{"formula": "orthorhombic BaO₃", "sg": "Aea2", "case": "P replacing O (5-fold site), doped with 4.17% phosphorus", "xc": "DFT-PBEsol", "calculated energy separation between the highest filled and lowest empty states [eV]": 0.617}
{"formula": "monoclinic InGaAlSb₃", "sg": "P2", "case": "Tl replacing Ga, substituted fraction x = 1/4", "xc": "DD-PBE0+SOC", "calculated energy separation between the highest filled and lowest empty states [eV]": 0.192}
{"formula": "cubic Th₃Sb₄", "sg": "I4̄3d", "case": "neutral Th vacancy, simulation box of 28 atoms", "xc": "OFR2", "calculated energy separation between the highest filled and lowest empty states [eV]": 0.000}
{"formula": "monoclinic SnSi₂", "sg": "P2/m", "case": "Al replacing Si (site 2 of 4), substituted fraction x = 1/16", "xc": "GAM", "calculated energy separation between the highest filled and lowest empty states [eV]": 0.000}
{"formula": "monoclinic Cu₂NiSnO₄", "sg": "P2/m", "case": "Zn replacing Cu (site 1 of 2), substituted fraction x = 1/8", "xc": "WC", "remark": "doubtful: the moment doesn't fit the electron count, so bands are partly filled on this k-mesh", "calculated energy separation between the highest filled and lowest empty states [eV]": 0.000}
{"formula": "trigonal HfZrTiS₆", "sg": "P3m1", "case": "N replacing S (site 1 of 6), substituted fraction x = 1/24", "xc": "DD-r2SCANH", "calculated energy separation between the highest filled and lowest empty states [eV]": 0.000}
{"formula": "chalcopyrite cadmium tin arsenide", "case": "Zr replacing Sn, doped with 12.5% zirconium", "xc": "vdW-DF-cx", "calculated energy separation between the highest filled and lowest empty states [eV]": 0.024}
{"formula": "monoclinic ordered Hf₀.₅Zr₀.₅S₀.₅Se₁.₅", "sg": "P2/m", "case": "P replacing Se (site 2 of 3), substituted fraction x = 1/12", "xc": "DFT (LDA)", "calculated energy separation between the highest filled and lowest empty states [eV]": 0.000}
{"formula": "Ca3V2O8", "sg": "C2/m", "case": "Co substituting for V, 1 in 8", "xc": "DFT-PBEsol", "calculated energy separation between the highest filled and lowest empty states [eV]": 0.499}
{"formula": "double perovskite Ca₂FeOsO₆", "sg": "P2₁/c", "case": "neutral Ca-on-Fe antisite, simulation box of 40 atoms", "xc": "DFT-PBEsol", "remark": "doubtful: the moment doesn't fit the electron count, so bands are partly filled on this k-mesh", "calculated energy separation between the highest filled and lowest empty states [eV]": 0.000}
{"formula": "thortveitite-type indium germanate", "sg": "C2/m", "case": "Li replacing Ge, substituted fraction x = 1/6", "xc": "DFT-PBEsol", "calculated energy separation between the highest filled and lowest empty states [eV]": 0.046}
{"formula": "tetragonal germanium diselenide", "sg": "I4̄2d", "case": "Co replacing Ge, substituted fraction x = 1/10", "xc": "DFT-HSE06", "calculated energy separation between the highest filled and lowest empty states [eV]": 0.505, "net magnetic moment of the simulation cell (spin only) [μB]": 3, "largest single-site spin moment (m_max) [μB]": 2.263}
{"formula": "orthorhombic Ga₂AlN₂P", "sg": "Imm2", "case": "neutral Al vacancy, simulation box of 30 atoms", "xc": "DFT-r2SCAN", "calculated energy separation between the highest filled and lowest empty states [eV]": 0.656}
{"formula": "AuSb₂S₂", "case": "Te replacing Sb (5-fold site) in a sheet, substituted fraction x = 1/8", "xc": "DFT-PBEsol", "calculated energy separation between the highest filled and lowest empty states [eV]": 0.000}
{"formula": "MgCd3Zn2O6", "sg": "Pm", "case": "Fe substituting for Zn (site 1 of 2), 1 in 4", "xc": "DFT-PBEsol", "remark": "doubtful: the moment doesn't fit the electron count, so bands are partly filled on this k-mesh", "calculated energy separation between the highest filled and lowest empty states [eV]": 0.000}
{"formula": "tetragonal AgHg₂InTe₄", "sg": "I4̄2m", "case": "Cd replacing Hg, substituted fraction x = 1/8", "xc": "DFT-r2SCAN", "calculated energy separation between the highest filled and lowest empty states [eV]": 0.100}
{"formula": "rhombohedral lanthanum gallate", "sg": "R3̄c", "case": "Nd replacing La, doped with 25% neodymium", "xc": "DFT-HSE06", "calculated energy separation between the highest filled and lowest empty states [eV]": 5.168, "net magnetic moment of the simulation cell (spin only) [μB]": 3, "largest single-site spin moment (m_max) [μB]": 2.829}
{"formula": "monoclinic ordered SnSi₁.₅Ge₁.₅C", "sg": "C2", "case": "Sb replacing Sn, substituted fraction x = 1/6", "xc": "SCAN+rVV10", "calculated energy separation between the highest filled and lowest empty states [eV]": 0.000}
{"formula": "Sn2Ge5Si5", "sg": "P-4m2", "case": "neutral Cu interstitial, 48-atom cell", "xc": "DFT-PBEsol", "calculated energy separation between the highest filled and lowest empty states [eV]": 0.000}
{"formula": "trigonal In₅AlP₄Sb₂", "sg": "P3m1", "case": "Sn replacing Sb (site 1 of 2), substituted fraction x = 1/6", "xc": "r2SCAN+D3(BJ)-ATM", "calculated energy separation between the highest filled and lowest empty states [eV]": 0.000}
{"formula": "CdSe", "sg": "Fm-3m", "case": "Sb substituting for Se, 1 in 27", "xc": "PBEsol+D3(BJ)", "calculated energy separation between the highest filled and lowest empty states [eV]": 0.000}
{"formula": "tetragonal silica", "sg": "I4̄2d", "case": "Pt replacing Si, substituted fraction x = 1/16", "xc": "SCAN0", "calculated energy separation between the highest filled and lowest empty states [eV]": 3.470, "net magnetic moment of the simulation cell (spin only) [μB]": 2, "largest single-site spin moment (m_max) [μB]": 1.077}
{"formula": "monoclinic barium tungstate", "sg": "C2/c", "case": "Ge replacing O, substituted fraction x = 1/16", "xc": "DD-RSH-CAM", "calculated energy separation between the highest filled and lowest empty states [eV]": 3.118}
{"formula": "monoclinic CaZnSb₂", "sg": "C2/m", "xc": "DFT-HSE06", "calculated energy separation between the highest filled and lowest empty states [eV]": 0.000}
{"formula": "tetragonal LaSi₂TaO₈", "sg": "I4̄", "case": "neutral interstitial Si, simulation box of 24 atoms", "xc": "DFT-HSE06", "calculated energy separation between the highest filled and lowest empty states [eV]": 2.051, "net magnetic moment of the simulation cell (spin only) [μB]": 0.000, "largest single-site spin moment (m_max) [μB]": 0.511}
{"formula": "hexagonal Y₃NiAlS₇", "sg": "P6₃", "case": "Cl replacing S (site 3 of 3), substituted fraction x = 1/14", "xc": "r2SCAN0", "calculated energy separation between the highest filled and lowest empty states [eV]": 2.515, "net magnetic moment of the simulation cell (spin only) [μB]": 3, "largest single-site spin moment (m_max) [μB]": 1.562}
{"formula": "orthorhombic perovskite barium titanate", "case": "As replacing O (next to 2 Ti), substituted fraction x = 1/24", "xc": "DFT-PBEsol", "calculated energy separation between the highest filled and lowest empty states [eV]": 0.000}
{"formula": "Hg7STe6", "sg": "I-4m2", "case": "Cu substituting for Hg (site 4 of 4), 1 in 14", "xc": "DFT-HSE06", "calculated energy separation between the highest filled and lowest empty states [eV]": 0.000}
{"formula": "trigonal In₆Ga₆PN₉As₂", "sg": "P3m1", "case": "dopants on mutually distant sites", "xc": "BEEF-vdW", "calculated energy separation between the highest filled and lowest empty states [eV]": 0.000}
{"formula": "monoclinic ordered Mg₀.₄Cd₀.₆S₀.₆Te₀.₄", "sg": "Cm", "xc": "DFT-PBEsol", "calculated energy separation between the highest filled and lowest empty states [eV]": 0.149}
{"formula": "ReO2F3", "sg": "P21/c", "case": "N substituting for O (site 2 of 2), 1 in 16", "xc": "DFT-HSE06", "calculated energy separation between the highest filled and lowest empty states [eV]": 2.960, "net magnetic moment of the simulation cell (spin only) [μB]": 1, "largest single-site spin moment (m_max) [μB]": 0.542}
{"formula": "GaBAs2", "sg": "P3m1", "case": "Se substituting for As (site 3 of 6), 1 in 24", "xc": "DFT-PBEsol", "remark": "doubtful: the moment doesn't fit the electron count, so bands are partly filled on this k-mesh", "calculated energy separation between the highest filled and lowest empty states [eV]": 0.000}